{"formula": "hydroxylated monoclinic HfO2(-111), with 2.3 terminal OH and 2.3 bridging OH per nm²", "case": "tetrakis(dimethylamido)hafnium adsorbed on a full inhibitor layer of aniline (bound by aniline + OH* → C6H6N* + H2O; 4.6 per nm²), less one molecule per cell,, 1.31 nm² cell", "xc": "transition-state theory on HSE06-D3(BJ)//r2SCAN+rVV10", "remark": "not checked against measurements; with estimated vibrations", "Arrhenius activation energy of molecular desorption (250 °C) [eV]": 0.69, "log10 of the rate constant of molecular desorption in s⁻¹ (150 °C)": 10.8, "log10 of the rate constant of molecular desorption in s⁻¹ (250 °C)": 12.4}
{"formula": "bare W(110)", "case": "reaction [C4H10O3Si]H* + HfCp(NMe2)3 → [C4H10O3Si]Hf(C5H5)(NMe2)2* + HNMe2 (HfCp(NMe2)3 = (cyclopentadienyl)tris(dimethylamido)hafnium) at a full inhibitor layer of butyltrihydroxysilane (bound by Si(nBu)(OH)3 → SiC4H11O3* + ½ H2; 5.4 per nm²), less one molecule per cell,, 1.48 nm² cell, gas at 10 Pa", "xc": "transition-state theory on optB88-vdW//r2SCAN+rVV10", "remark": "not checked against measurements; a product has no bond to the surface, and might desorb; an unconfirmed saddle; the reference layer relaxed to a lower form; with estimated vibrations", "log10 of the reverse rate constant in s⁻¹ (250 °C)": 7.2}